Simulation summary

monoclinic GeSi5 (space group P2/c, monoclinic) | HSE06 | minimum first-shell distance around Ge: 2.395 Å | maximum first-shell bond length around germanium: 2.400 Å
rhombohedral Ba2Pd6GaAs (space group R-3m, rhombohedral) | r2SCAN | bulk modulus B: 87 GPa